Calculated properties

At the DFT (r2SCAN) level, Ba4PoTe3 (Pm-3m) (+1.6% biaxial strain in the (001) plane) shows a static ε_r of 12.4.

According to r²SCAN+rVV10, BaRu2Sn2 (I4/mmm) has an enthalpy of formation of -0.27 eV atom⁻¹.

At the DFT (LDA) level, WGe2 (I4/mmm) shows a V/N of 14.6 Å³ per atom.

According to optB88-vdW, AgGeSb (P213) (remark: doubtful) has a N(E) within ~0.4 eV of E_F of 0.527 states/eV per atom.

At the MACE-MPA-0 (machine-learned potential) level, Ti3Rh2Ag (P4/mmm, no. 123) shows a V/N of 15.8 Å³ per atom.

According to PBEsol+D3(BJ), PbMg4Te3Se2 (C2/m, no. 12) has a calculated band gap of 1.02 eV.

According to TASK, ScAl5N6 (P-4m2, no. 115) has an electron effective mass of 0.57 m₀.

According to r²SCAN+D3(BJ), PdNb2S4Se2 (C2/m) (+0.5% uniaxial strain along [010]) has a V/N of 20.2 Å³ per atom.

At the PET-OMAD-S+D3(BJ) (machine-learned potential) level, Bi3SbSe6 (R3m) shows a compression modulus of 48 GPa.

According to DFT (r2SCAN), Cd5SnS4Se2 (P-3m1) (on the lattice of Pb5SnS4Se2) has a mean NN distance of 2.990 angstrom and an average Cd-site bond length (6 nearest neighbors) of 2.992 angstrom.

According to DFT (r2SCAN), LaTaGe (P4/nmm, no. 129) has a room-temperature resistivity of 47.5 uOhm cm.

At the AM05 level, Ta2Ru (P4/mmm) shows a N(E) within ~0.2 eV of E_F of 0.820 states/eV per atom.